First-principles data

Task: estimate the r²SCAN+rVV10 result for ordered Mg0.5Zn0.5S (space group Pna21, orthorhombic) (temperature: 300).
Answer: largest principal value of the r2SCAN BTE lattice thermal conductivity tensor at 300 K 13.48 W/mK, average LTC at 300 K excluding isotope scattering, from r2SCAN Boltzmann transport calculations 13.12 W/mK, fractional four-phonon contribution to the inverse lifetime of heat-carrying phonons at 300 K from Boltzmann transport theory at the r2SCAN level 9.1 %, MFP below which phonons contribute 50% of κ_lat at 300 K (r²SCAN, BTE) 178.2 nm, κ_lat along the a axis at 300 K from the phonon Boltzmann equation in r2SCAN 12.10 W/mK and r2SCAN lattice thermal conductivity κL in the b direction at 300 K from the phonon Boltzmann equation 12.56 W/mK

Q: What does r²SCAN give for AgAlSTe (space group Cc, monoclinic)?
A: The largest principal value of the r2SCAN BTE lattice thermal conductivity tensor at 300 K is 1.38 W/mK.

Task: estimate the r²SCAN result for Bi2O9Si3 (space group P63/m, hexagonal).
Answer: largest principal value of the r2SCAN BTE lattice thermal conductivity tensor at 300 K 2.79 W/mK

Q: What does r²SCAN+rVV10 give for indium sulfide (space group R-3c, rhombohedral)?
A: The largest principal value of the r2SCAN BTE lattice thermal conductivity tensor at 300 K is 4.79 W/mK.

Task: estimate the r²SCAN result for Br2GeSr3 (space group Immm, orthorhombic).
Answer: largest principal value of the r2SCAN BTE lattice thermal conductivity tensor at 300 K 2.21 W/mK

Task: estimate the r²SCAN result for As2Mg4O9 (space group P-3c1, trigonal).
Answer: largest principal value of the r2SCAN BTE lattice thermal conductivity tensor at 300 K 10.83 W/mK

Task: estimate the r²SCAN result for Cu2GeS3TeZn (space group P1, triclinic) (temperature: 300).
Answer: largest principal value of the r2SCAN BTE lattice thermal conductivity tensor at 300 K 6.44 W/mK, average LTC at 300 K excluding isotope scattering, from r2SCAN Boltzmann transport calculations 6.33 W/mK, fractional four-phonon contribution to the inverse lifetime of heat-carrying phonons at 300 K from Boltzmann transport theory at the r2SCAN level 12.2 %, MFP below which phonons contribute 50% of κ_lat at 300 K (r²SCAN, BTE) 133.2 nm, κ_lat along the a axis at 300 K from the phonon Boltzmann equation in r2SCAN 6.06 W/mK and r2SCAN lattice thermal conductivity κL in the b direction at 300 K from the phonon Boltzmann equation 6.30 W/mK

Task: estimate the r²SCAN+rVV10 result for AgCuGa2Se2Te2 (space group C2, monoclinic).
Answer: largest principal value of the r2SCAN BTE lattice thermal conductivity tensor at 300 K 2.51 W/mK

Q: What does r²SCAN+rVV10 give for GaLiSTe (space group Pna21, orthorhombic) (temperature: 300)?
A: The largest principal value of the r2SCAN BTE lattice thermal conductivity tensor at 300 K is 5.66 W/mK, the average LTC at 300 K excluding isotope scattering, from r2SCAN Boltzmann transport calculations is 5.18 W/mK, the fractional four-phonon contribution to the inverse lifetime of heat-carrying phonons at 300 K from Boltzmann transport theory at the r2SCAN level is 10.0 %, the MFP below which phonons contribute 50% of κ_lat at 300 K (r²SCAN, BTE) is 93.2 nm, the κ_lat along the a axis at 300 K from the phonon Boltzmann equation in r2SCAN is 5.66 W/mK and the r2SCAN lattice thermal conductivity κL in the b direction at 300 K from the phonon Boltzmann equation is 4.35 W/mK.

Task: estimate the r²SCAN result for cadmium tin phosphide chalcopyrite.
Answer: largest principal value of the r2SCAN BTE lattice thermal conductivity tensor at 300 K 17.61 W/mK

Q: What does r²SCAN give for Al2GeSe (space group Pna21, orthorhombic) (temperature: 300)?
A: The largest principal value of the r2SCAN BTE lattice thermal conductivity tensor at 300 K is 19.72 W/mK, the average LTC at 300 K excluding isotope scattering, from r2SCAN Boltzmann transport calculations is 20.05 W/mK, the fractional four-phonon contribution to the inverse lifetime of heat-carrying phonons at 300 K from Boltzmann transport theory at the r2SCAN level is 8.6 %, the MFP below which phonons contribute 50% of κ_lat at 300 K (r²SCAN, BTE) is 239.3 nm, the κ_lat along the a axis at 300 K from the phonon Boltzmann equation in r2SCAN is 17.93 W/mK and the r2SCAN lattice thermal conductivity κL in the b direction at 300 K from the phonon Boltzmann equation is 19.72 W/mK.

Q: What does r²SCAN give for chalcopyrite copper gallium diselenide?
A: The largest principal value of the r2SCAN BTE lattice thermal conductivity tensor at 300 K is 8.81 W/mK.

Task: estimate the r²SCAN result for Zn5OS4 (space group I-4m2).
Answer: largest principal value of the r2SCAN BTE lattice thermal conductivity tensor at 300 K 17.36 W/mK

Task: estimate the r²SCAN result for Cd3SeTe2 (space group Cc, monoclinic).
Answer: largest principal value of the r2SCAN BTE lattice thermal conductivity tensor at 300 K 4.31 W/mK

Task: estimate the r²SCAN result for LaNO2Zr (space group Pnma, orthorhombic).
Answer: largest principal value of the r2SCAN BTE lattice thermal conductivity tensor at 300 K 4.19 W/mK

Q: What does r²SCAN+rVV10 give for SrCa(O2)2 (space group C2)?
A: The largest principal value of the r2SCAN BTE lattice thermal conductivity tensor at 300 K is 6.07 W/mK.